Crystal & Space group & Case & Method & Calculated band-gap energy [eV] \\
\hline
NbPdGa(110) surface & I4mm & 6.1 Å film & HISS & 0.0 \\